First-principles data

crystal; symmetry; functional; result
tetragonal CoK₅O₂Po; P4/mmm, no. 123; r2SCAN+rVV10; "shortest Co–O distance 1.74 Å; shortest K–O distance 2.70 Å; shortest K–Po distance 3.65 Å"
monoclinic Cl₃InMn; C2/m, no. 12; r2SCAN+U+rVV10; "shortest Mn–Cl distance 2.46 Å; shortest In–Cl distance 2.99 Å"
tetragonal AlRu₄Ti₃; I4/mmm, no. 139; r²SCAN; "shortest Ti–Ru distance 2.61 Å; shortest Ru–Al distance 2.64 Å"
trigonal Mg₂Na₁₄S₉; P3̄, no. 147; r²SCAN; "shortest Mg–S distance 2.48 Å; shortest Na–S distance 2.76 Å"